According to r2SCAN on r2SCAN+rVV10 geometries, a surface As atom (bonded to 3 Ga, and to Al of the adsorbate; 0.2 Å below the adsorbate-free surface's top heavy atom) beside intact adsorbed AlMe2Cl on bare GaAs (110) substrate (adsorption density 0.74 nm⁻²) has a ground-state QTAIM charge of As of -0.97 e and an As Bader charge (core-hole state, incl. hole charge) of -0.93 e.